Computed values

Compound, Functional, Formation energy referenced to the atom in crystalline Si [eV]
"Si migration along the O-Si⁴⁺-O path at the Si(110)/SiO2 interface (model B, around site 6, Si-O-Si angles 129° and 150°)", "HSE06 (VASP, on relaxed structures)", 3.09